Calculated properties

Rb₂NaMnH₆ (#164); PBEsol; minimum optical phonon frequency ω_min at the Γ point (imaginary modes negative) 63.24 cm^-1